When diffusion of interstitial vanadium in hexagonal NbB<sub>2</sub> (space group P6/mmm, hexagonal) is calculated with PBEsol on r²SCAN geometries (remark: not checked against measurements), the barrier to migration parallel to the (001) plane is 1.21 eV, the migration barrier in all three dimensions is 1.99 eV, the highest saddle-point energy along the V diffusion path relative to bulk V is 9.36 eV, the ΔE (true interstitial − most stable form, on a host atom's site) is 0.86 eV and the migration barrier for purely interstitial diffusion, without occupying a host lattice site is 0.36 eV. When diffusion of interstitial As in c-BN (path: the lowest for long-range travel, charge -1) is calculated with DFT-PBEsol (remark: not checked against measurements), the diffusion barrier is 6.11 eV. When diffusion of interstitial Re in orthorhombic TiSi (space group Pnma, orthorhombic) (setting with b shortest and a longest) is calculated with DFT (r2SCAN) (remark: not checked against measurements), the migration energy along [010] is 1.18 eV, the migration barrier in all three dimensions is 1.68 eV, the highest saddle-point energy along the Re diffusion path relative to bulk Re is 6.26 eV, the ΔE (true interstitial − most stable form, on a host atom's site) is 0.19 eV and the migration barrier for purely interstitial diffusion, without occupying a host lattice site is 0.98 eV. When Au diffusion by exchange with a vacancy in hexagonal Hf (space group P6<sub>3</sub>/mmc, hexagonal) (on the Hf sublattice, in a pair with one Hf vacancy) is calculated with DFT (r2SCAN) (remark: not checked against measurements), the barrier to migration parallel to the (001) plane is 0.83 eV, the E<sub>m</sub> (3D), upper bound is 1.05 eV, the highest saddle-point energy for solute jumps, relative to the most stable solute–vacancy pair is 0.83 eV and the solute–vacancy binding energy (positive = attractive) is 0.14 eV. When Sn diffusion by exchange with a vacancy in tetragonal Ru<sub>2</sub>Al<sub>3</sub> (space group I4/mmm, tetragonal) (on the Al sublattice, in a pair with one Al vacancy) is calculated with DFT (r2SCAN) (remark: not checked against measurements; an upper bound; activation energies built on it missed their lab check), the barrier to migration parallel to the (001) plane is 1.69 eV, the E<sub>m</sub> (3D), upper bound is 4.08 eV and the highest saddle-point energy for solute jumps, relative to the most stable solute–vacancy pair is 1.16 eV. We ran DFT (r2SCAN) on Pt diffusion by exchange with a vacancy in hexagonal Re (space group P6<sub>3</sub>/mmc, hexagonal) (on the Re sublattice, in a pair with one Re vacancy) (remark: not checked against measurements) and found that its migration barrier in all three dimensions is 2.26 eV, its highest saddle-point energy for solute jumps, relative to the most stable solute–vacancy pair is 2.26 eV and its solute–vacancy binding energy (positive = attractive) is 0.10 eV. We ran optB86b-vdW on r²SCAN geometries on Zn diffusion by exchange with a vacancy in hexagonal MoC (space group P-6m2, hexagonal) (on the C sublattice, in a pair with one C vacancy) (remark: not checked against measurements; activation energies built on it missed their lab check) and found that its barrier to migration parallel to the (001) plane is 2.03 eV, its E<sub>m</sub> (3D), upper bound is 4.88 eV and its highest saddle-point energy for solute jumps, relative to the most stable solute–vacancy pair is 1.01 eV. When Pt diffusion by exchange with a vacancy in cubic RuSi (space group Pm-3m, cubic) (on the Ru sublattice, in a pair with one Ru vacancy) is calculated with DFT (r2SCAN) (remark: not checked against measurements; an upper bound; activation energies built on it missed their lab check), the migration barrier in all three dimensions is 4.08 eV and the highest saddle-point energy for solute jumps, relative to the most stable solute–vacancy pair is 2.90 eV.